Simulation summary

monoclinic InSe (C2/m), sheet, 1 layer; MACE-MPA-0 (machine-learned potential) (remark: doubtful: it includes the strain energy of another functional's geometry); formation energy -0.5 eV/atom
monoclinic Sc5AlN6 (100) (#12), 19.9 Å film; r2SCAN; ionization potential 3.5 eV